First-principles data

Task: estimate the DFT (PBEsol) result for hexagonal ordered Ti$_2$In$_{0.5}$Al$_{0.5}$N (P$\bar{6}$m2, #187).
Answer: formation enthalpy -1.26 eV atom⁻¹

Q: What does DFT (PBE) give for tetragonal Mo$_6$Mn$_4$Ru$_5$ (P4$_2$/mnm, #136)?
A: The formation enthalpy is 0.05 eV atom⁻¹.

Task: estimate the DFT (PBEsol) result for cubic ZrCo$_2$ (Fd$\bar{3}$m, #227).
Answer: D$_{calc}$ 8.824 g/cm³, average distance from each atom to its closest neighbor 2.543 Å, unit cell dimension a 6.803 Å and average Co-site bond length (6 nearest neighbors) 2.405 Å
As measured, ZrCo2 (Fd-3m) has a density of 8.46 g/cm³ and a = 6.94 Å (MgCu2 type).

Q: What does PBE+D3(BJ) give for 1T-HfS2 (P-3m1) (+1.12% shear strain between [1-100] and [0001]) (remark: doubtful)?
A: The electron effective mass is 0.55 m₀.

Q: What does r2SCAN+D3(BJ) give for cubic PbSiO$_3$ (lead metasilicate) (Pm$\bar{3}$m, #221) (sheared by +6.75% between the [001] and [110] axes)?
A: The ΔE vs. the undeformed cell is 33.34 meV/atom and the shear stress τ is 15.80 GPa.

Q: What does HSE06@PBE give for an ultrathin sheet of CaI$_2$ (calcium iodide)?
A: The computed E$_g$ is 5.07 eV.

Task: estimate the rev-vdW-DF2 result for trigonal Ga$_3$AlN$_3$Sb (P3m1, #156) ((0001) plane strained biaxially by +2%).
Answer: N(E) within ~0.2 eV of E$_F$ 0.124 states/eV per atom, ΔE vs. the undeformed cell 10.61 meV/atom and mean in-plane stress (negative in compression) 5.433 GPa

Q: What does DFT (PBE) give for Mg2ScBiO6 (P4/mmm)?
A: The D$_{calc}$ is 4.824 g/cm³, the average distance from each atom to its closest neighbor is 2.137 Å, the unit cell dimension a is 4.081 Å, the unit-cell parameter c is 8.238 Å and the average Mg-site bond length (12 nearest neighbors) is 2.877 Å.

Task: estimate the PET-OMat-S (machine-learned potential) result for InGa4P2Sb3 (R3m).
Answer: formation enthalpy -0.18 eV atom⁻¹

Q: What does r2SCAN+D3(BJ) give for cubic MgLiBi (F$\bar{4}$3m, #216)?
A: The Poisson's ratio ν$_H$ in the Hill approximation is 0.287, the longitudinal wave speed c$_L$ in a polycrystal is 3.308 km s⁻¹, the transverse elastic wave velocity in the polycrystal is 1.808 km s⁻¹ and the Debye characteristic temperature from elastic data is 213.5 K.

Q: What does r2SCAN meta-GGA give for rock-salt SiC (Fm-3m) (remark: doubtful: it includes the strain energy of another functional's geometry)?
A: The relative energy vs. the R3m polymorph is 833.9 meV/atom.

Q: What does DFT (PBE) give for rhombohedral ordered Ge$_{0.2}$Si$_{0.8}$C (R3m, #160)?
A: The D$_{calc}$ is 3.756 g/cm³, the average distance from each atom to its closest neighbor is 1.900 Å, the unit cell dimension a is 3.129 Å, the unit-cell parameter c is 38.33 Å and the average Ge-site bond length (4 nearest neighbors) is 1.957 Å.

Q: What does DFT (PBEsol) give for SnSi5Ge6 (C2) (-1% biaxial strain in the (010) plane)?
A: The volume is 22.0 A^3/atom.

Task: estimate the WC result for cubic ZrSiO$_4$ (zirconium silicate) (F$\bar{4}$3m, #216).
Answer: Poisson's ratio ν$_H$ in the Hill approximation 0.411, longitudinal wave speed c$_L$ in a polycrystal 7.815 km s⁻¹, transverse elastic wave velocity in the polycrystal 3.035 km s⁻¹ and Debye characteristic temperature from elastic data 358.4 K
Measurements on ZrSiO4 (metamict zircon) find a transverse speed of sound of 4.086 km/s (298 K, metamict, Hill average of single-crystal constants, ultrasonic pulse). Measurements on ZrSiO4 (phase not stated) find a Poisson's ratio of 0.25 (298 K). Measurements on ZrSiO4 (zircon, I41/amd) find a Debye temperature of 725 K (derived from elastic constants). Measurements on ZrSiO4 (zircon, metamict) find a longitudinal speed of sound of 8.308 km/s (single crystal, 298 K, metamict (radiation-damaged), Hill average from single-crystal elastic constants, ultrasonic pulse).

Q: What does r2SCAN+rVV10 give for monoclinic SnSi$_5$ (P2$_1$/m, #11) ((001) plane strained biaxially by +2%)?
A: The volume is 22.8 A^3/atom.

Task: estimate the MACE-MPA-0 (machine-learned potential) result for rhombohedral RuCo$_3$Si$_4$ (R3, #146) ((0001) plane strained biaxially by +1%).
Answer: volume 11.6 A^3/atom